Simulation summary

Formula  Space group  Case  Theory  Remark  Result
amorphous InGaZnO_x (In/Ga/Zn molar ratio 2/1/2)  -  O atom (bonded to 2 In and 1 Zn at 1.92 to 2.10 Å), quenched, defect-free, sample ID 5  r2SCAN with semicore states  such values missed their lab check; a learned potential made the glass  ¹⁷O quadrupolar coupling constant C_Q 5.25 MHz
alpha-alumina  -  Ag_Al, charge +1, spin 1/2, about C1 symmetry, nucleus: Al with 6 O at 1.82 to 1.99 Å, 2.85 Å from the atom with the most spin  DD-PBE0 on HSE06 geometries  the isotropic part lacks core polarization  ²⁷Al Fermi contact coupling A_iso -7.48 MHz; axial part b of the aluminum-27 hyperfine interaction (A∥ = A_iso + 2b) 0.41 MHz
the reaction MoOCl3* → MoOCl2* + Cl* on Mo(110) precovered with 23.2 B per nm²  -  1.12 nm² cell  harmonic transition-state theory on RPBE//rev-vdW-DF2  may be too fast, as any rise to the separated fragments isn't counted  log10 k_fwd (s⁻¹) at 200 °C 10.3; log10 k_fwd (s⁻¹) at 300 °C 10.7; log10 k_fwd (s⁻¹) at 400 °C 11.0; log10 γ at 300 °C, γ = reaction probability per gas-surface collision 0.0
monoclinic ZrO2  P21/c  Mg on Zr's site next to N on O's site, charge +2, spin 1/2, on the O site with 3 Zr at a mean 2.09 Å, about C1 symmetry, nucleus: Zr with 7 O at 2.05 to 2.29 Å, 3.09 Å from the atom with the most spin  DD-PBE0 on HSE06 geometries  the isotropic part is numerically unsure by about 3 MHz; the isotropic part lacks core polarization  ⁹¹Zr Fermi contact term A_iso -15.4 MHz
Mn impurity in a Σ5(001) twist boundary of FCC Ir  -  substituted for Ir, areal solute concentration 1.35 atoms/nm²  PBEsol  -  Mn solute magnetic moment 3.26 Bohr magnetons
rutile TiO2:Zn (1 Zn_Ti + 1 Zn_i per 16 f.u.)  -  lowest-energy configuration in the search, zero-stress geometry, symmetry Cm  HSE06 on r2SCAN+rVV10 geometries  not checked against measurements; the rutile cell can't hold a distortion that may lower it  calculated energy gap 3.39 eV
HfO2(-111) (monoclinic, clean surface)  -  ordered monolayer of the carboxylic acid C7H5F9O2 (R-COOH → RCOO* + H*, R = 1H,1H,2H,2H-perfluorohexyl, H* on a surface anion), coverage 3.44 molecules nm⁻², 3 per surface cell  BEEF-vdW on rev-vdW-DF2 geometries  not checked against measurements  reaction energy per molecule relative to the uncoated surface and gas-phase molecules (negative = favorable) -2.33 eV
Ge(110) with every top Ge atom bearing a single H  -  etch step (*Ge)(*GeH)2GeCl + Cl(g) → (*GeH)2GeCl2 + *Ge• (Cl• breaking the Ge-Ge back bond), simulation cell with a 1.36 nm² cross-section parallel to the surface  r2SCAN+rVV10  -  length of the newly formed Ge-Cl bond in the product 2.18 Å
bare GaN(10-10) surface  -  band of the antisymmetric Ga-N stretch of N bonded to three Ga and Hf (the 3rd highest in wavenumber of 3 such; one mode per cell) at the reacting site after the step HfCl4 → HfCl3* + Cl*, cell covering 1.0 square nanometres  r2SCAN+rVV10  not checked against measurements; the product may have lower forms; less sure, as it couples to atoms that were held  infrared intensity I⊥ (per cell, field perpendicular to the surface plane) 7.0 km/mol
4H-silicon carbide  -  (Sc_Si + V_C) complex, hk pair with h on the C sublattice and k on the Si sublattice, net magnetic moment 0 μB when the charge is +1 and 1 μB when it is 0  HISS  from an extrapolated curve; such barriers missed their lab check, and real ones can be far lower  Eb,n (classical, CC diagram, q = +1 before capture) 1.03 eV
amorphous Ga-Zn-O with Ga:Zn = 5:1  -  O atom (neighbours Ga at 1.84 Å (which has 4 O), Ga at 1.85 Å (4 O), Zn at 2.10 Å (4 O)), quenched structure 2, no defects, broadening of 1 eV, energy axis shifted so the ZnO peak matches experiment  r2SCAN with half a core hole  not checked against measurements; a learned potential made the glass  absolute height of the 1st of 3 peaks in the oxygen K-edge absorption spectrum 1.15 Mb; σ_abs at O K-edge peak 2 of 3 1.10 Mb; O K-edge absorption cross section at the 3rd of 3 peaks 0.51 Mb
interstitial hydrogen near the interface of SiO2 with Si0.5Ge0.5(001) pseudomorphically strained to Si  -  d = 1.1 Å from interface 2 into a-SiO2, bonding: 1 O (q = +1), 1 Si (q = -1)  r²SCAN  one site in one model; one charge is only metastable; its rebonding leaves an atom further out short of a bond; the same calculation in HSE06 missed its lab check  trap energy ET − EV for the +1/0 transition, with respect to the Si0.5Ge0.5 valence band -0.16 eV
amorphous HfAl2O5  -  reaction Al-O + H2 → Al-H + H-O of one molecule with one Al-O bond, at one 1.8 Å bond picked for a low transition state, with the attacked Al bonded to 4 O, and the leaving O to 3 Al at angles of 120° and 131° to the bond  PBE0-D3(BJ) on r2SCAN+rVV10 geometries  barely checked against measurements; a learned potential made the glass; other bonds change too; probably about 0.2 eV too low, to judge by coupled cluster on molecules; the search is unsure in glasses with a metal  energy barrier relative to the most stable pre-reaction complex at the bond 0.20 eV
Cd–Te bond cleavage in Cd(OH)(H2O)2-TeH (a cluster model of CdTe) by OH⁻ in aqueous solution  -  3 extra explicit H2O, [etchant] = 1 M, hydrolysis pathway  r2SCAN-D4/SMD//B3LYP-D4  this method missed its lab check; the change with temperature is unreliable; the metal has fewer neighbors than in many solids, so may react far more easily than its film; the metal may hold too few waters; ωB97M-V's barriers on metals are below measured ones  log10 of the Eyring rate constant per bond (s⁻¹) at 80 °C and 1 M etchant 4.1
an In vacancy near the interface of Al2O3 on In-terminated InP(001)  -  1.2 Å into the InP from interface 1, the upper cation-terminated (001) face of InP against Al2O3, at a site bonded to 2 O + 2 P  HSE06  one site in one model; the defect moves or rebonds away from this site; this method missed its lab check  Hubbard U of the defect level, U_eff, with q = -1 as the middle charge state 0.64 eV
non-crystalline InGaZnO4  -  O atom (neighbours Ga at 1.86 Å (which has 5 O), Ga at 2.01 Å (5 O), In at 2.11 Å (5 O); H at 2.21 Å; 2.21 Å from the defect) at an O vacancy with one H 2.6 Å away (charge -1; as H on metal; the missing O was bonded to 1 In, 1 Ga and 1 Zn; the metals nearest to the vacant site are In at 1.5 Å, Ga at 1.6 Å, Ga at 2.6 Å, Ga at 3.5 Å and Ga at 3.6 Å)  LAK on r2SCAN geometries  such values missed their lab check; a learned potential made the glass; the structure isn't a minimum in HSE06; metals trap two of the electrons, and in HSE06 such forms are almost never as stable as charge +1; the sign means little, as η is near 1  ¹⁷O quadrupolar coupling constant C_Q -2.73 MHz; quadrupole asymmetry parameter η 0.94